Simulation summary

Compound; Space group; Case; Functional; Remark; Specific surface energy [J/m²]
Sc-Rh-Ga compound Sc4Rh2Ga; R-3m; (0001) face, slab thickness = 21.8 Å; DFT (LDA); doubtful: it includes the strain energy of another functional's geometry; 1.2
Hf-Ag-Zn compound HfAgZn; P4/nmm; (100) face, slab thickness = 7.8 Å; DFT (LDA); doubtful: it includes the strain energy of another functional's geometry; 1.9
(110)-oriented chalcopyrite CuGaSe2 surface; -; slab thickness = 5.9 Å; rSCAN; doubtful: it includes the strain energy of another functional's geometry; 0.4
barium nickel germanide BaNi2Ge; R-3m; (11-20) face, slab thickness = 4.1 Å; DFT-PBEsol; -; 1.1
V-Pd-Cu compound VPd3Cu2; P4/mmm; (101) face, slab thickness = 13.2 Å; DFT-PBEsol; -; 2.1
Co-Cu-Al compound CoCu3Al4; P4/mmm; (110) face, slab thickness = 10.3 Å; DFT-HSE06; doubtful: it includes the strain energy of another functional's geometry; 1.2
Ru; R-3m; (0001) surface, 4.3 Å film; OFR2; -; 2.7
rubidium copper gold chloride Rb2CuAuCl6; I4/mmm; (100) face, slab thickness = 7.0 Å; r2SCAN+D3(BJ); -; 0.3
BaInTeO6; P312; (11-20) surface, 10.9 Å film; DFT (LDA); doubtful: it includes the strain energy of another functional's geometry; 1.1
Au3Sb2; Pbam; (010) surface, 16.8 Å film; DFT-PBEsol; -; 0.5
hafnium vanadium oxide HfVO4; C2/m; (100) face, slab thickness = 12.1 Å; DFT-HSE06; -; 1.0
V-Ir compound VIr5; Cmmm; (100) face, slab thickness = 5.7 Å; r2SCAN+SOC; doubtful: it includes the strain energy of another functional's geometry; 3.4